Interstitial H next to interstitial O in α-quartz SiO2 (P3221) (charge -1, atom: O with 2 Si at 1.58 to 1.72 Å, part of the defect) was studied in r²SCAN, where its net Bader charge on O in the ground state equals -1.60 e and its shift in the QTAIM atomic charge of O from its value in the defect-free crystal equals 0.02 e.
Within r²SCAN, a copper dopant on a zirconium site (Cu_{Zr}) in monoclinic ZrO2 (charge -3, atom: O with 2 Zr at 1.96 to 2.05 Å and 1 Cu at 1.97 Å, 2.0 Å from the defect) is found to have a net Bader charge on O in the ground state of -1.26 e and a shift in the QTAIM atomic charge of O from its value in the defect-free crystal of 0.04 e.